According to r2SCAN+rVV10, the reaction [C6H6N]* + MoO2Cl2 → Cl* + [C6H6N]MoO2Cl at a full inhibitor layer of aniline (bound by aniline + NH2* → C6H6N* + NH3; 3.8 per nm²) on aminated (001) surface of monoclinic HfO2 with bridging NH2 and OH densities of 3.8 and 3.8 nm⁻², respectively (1.06 nm² cell) (remark: an unconfirmed saddle; the slab has a lower form) has an interatomic distance between the reacting molybdenum and nitrogen atoms at the transition state of 2.61 Å, an interatomic distance between the reacting chlorine and hafnium atoms at the transition state of 4.51 Å, an interatomic distance between the reacting molybdenum and chlorine atoms at the transition state of 2.37 Å and an interatomic distance between the reacting nitrogen and hafnium atoms at the transition state of 2.33 Å.